Computed values

- amorphous LaAlO3, reaction Al-O + NH3 → Al-NH2 + H-O of one molecule with one Al-O bond, at one 1.79 Å bond picked as typical, with the attacked Al bonded to 4 O, and the leaving O to 2 Al and 1 La at angles of 93° and 126° to the bond: PBE0-D3(BJ) on r²SCAN+rVV10 geometries (remark: not checked against measurements; a learned potential made the glass; other bonds change too; the search is unsure in glasses with a metal; includes a lasting rearrangement of the glass) energy of the molecule beside the bond before it reacts (relative to the free gas and the empty glass) 1.10 eV
- vitreous HfSiO₄, reaction Si-O + CH3OH → Si-OCH3 + H-O of one molecule with one Si-O bond, for cleavage of one typical 1.63 Å bond between the Si under attack (bound to 4 O) and the departing O (bound to 1 Si and 1 Hf, bond angle 137°): PBE0-D3(BJ) on r²SCAN+rVV10 geometries (remark: not checked against measurements; a learned potential made the glass; other bonds change too; the search is unsure in glasses with a metal) energy of the molecule beside the bond before it reacts (relative to the free gas and the empty glass) 0.18 eV
- vitreous GeSe₂, reaction Ge-Se + HF → Ge-F + H-Se of one molecule with one Ge-Se bond, for cleavage of one 2.44 Å bond selected for a low transition-state energy, where the attacked Ge has 2 Se neighbors and the departing Se has 2 Ge neighbors, with an Ge–Se–Ge angle of 94°: r²SCAN+rVV10 (remark: not checked against measurements; a learned potential made the glass) energy of the molecule beside the bond before it reacts (relative to the free gas and the empty glass) -0.40 eV
- a-Si:H with C_H = 10 at.% (simulation cell: H₁₂Si₁₀₈), reaction Si-Si + HCl → Si-Cl + H-Si of one molecule with one Si-Si bond, one 2.29 Å bond taken as representative, with the attacked Si bonded to 1 H and 3 Si and the leaving Si bonded to 4 Si at angles of 103°, 113° and 123° to the bond: r²SCAN+rVV10 (remark: not checked against measurements; a learned potential made the glass; some cells of the glass have a lower form) energy of the molecule beside the bond before it reacts (relative to the free gas and the empty glass) 0.90 eV
- borophosphosilicate glass (Si₂₈B₆P₄O₇₅, B:P:Si = 3:2:14), reaction Si-O + CH3OH → Si-OCH3 + H-O of one molecule with one Si-O bond, for one representative 1.61 Å Si–O bond, attacked Si coordinated by 4 O, leaving O by 2 Si, Si–O–Si angle 137°: PBE0-D3(BJ) on r²SCAN+rVV10 geometries (remark: not checked against measurements; the glass is a bond-switching model) energy of the molecule beside the bond before it reacts (relative to the free gas and the empty glass) 0.20 eV
- silicon-rich amorphous SiN:H network in which H makes up 13% of the atoms (Si₅₂N₅₆H₁₆ cell), reaction Si-H + HBr → Si-Br + H2 of one molecule with one Si-H bond, one site selected as typical, initial bond length 1.49 Å, attacked Si linked to 2 H and 2 N, leaving-group H to 1 Si: r²SCAN on r²SCAN+rVV10 geometries (remark: not checked against measurements; the glass is a bond-switching model) energy of the molecule beside the bond before it reacts (relative to the free gas and the empty glass) 1.45 eV
- H-free amorphous silicon oxycarbide with 9 at.% C (Si₄₂C₁₀O₆₄ model), reaction Si-C + HBr → Si-Br + H-C of one molecule with one Si-C bond, single site chosen for low TS energy, bond length: 1.97 Å, attacked Si coordination: 2 O + 2 C, leaving C coordination: 4 Si, angles to the bond at that C: 84°, 104°, 129°: rev-vdW-DF2 on r²SCAN+rVV10 geometries (remark: not checked against measurements; the glass is a bond-switching model) energy of the molecule beside the bond before it reacts (relative to the free gas and the empty glass) -0.21 eV
- vitreous Ga₂O₃, reaction Ga-O + H2S → Ga-SH + H-O of one molecule with one Ga-O bond, single typical site: bond length 2.01 Å, Ga under attack with 6 O neighbors, departing O with 3 Ga neighbors and angles to the bond of 107° and 131°: rev-vdW-DF2 on r²SCAN+rVV10 geometries (remark: not checked against measurements; a learned potential made the glass; other bonds change too; the search is unsure in glasses with a metal) energy of the molecule beside the bond before it reacts (relative to the free gas and the empty glass) 2.51 eV